Simulation summary

PBEsol predicts that Cl8 F4 K1 Rb3 in I4/mmm, No. 139 has an energy relative to the composition-weighted average of RbCl2F and KCl2F in their P4/mmm forms of 1.032 meV atom⁻¹.
HSE12 predicts that KRbCl4F2 in P4/mmm (remark: doubtful: it includes the strain energy of another functional's geometry) has an energy relative to the composition-weighted average of RbCl2F and KCl2F in their P4/mmm forms of 4.278 meV atom⁻¹.